Simulation summary

Task: estimate the Stillinger-Weber (force field) result for Si (space group Ia-3, No. 206) (-1.2% [111] uniaxial strain).
Answer: energy relative to the unstrained cell -0.427 meV/atom and uniaxial stress, positive in tension 0.525 GPa

Q: What does PBEsol+D3 give for CdInPSe (space group R3m, No. 160) (ε = -4.5% along [0001], all other strain components zero)?
A: The computed band gap is 0.43 eV.

Q: What does r2SCAN give for BaPdO3 (space group P63/mmc)?
A: The density is 6.536 g/cm³, the mean distance to the nearest neighbour is 2.184 Å, the lattice constant a is 5.702 Å, the lattice constant c is 5.264 Å and the shortest distance from Pd to another atom is 2.017 Å.

Task: estimate the PBEsol result for CuGaAl (space group P4/nmm, No. 129).
Answer: phonon-limited resistivity at 300 K 5.8 μΩ cm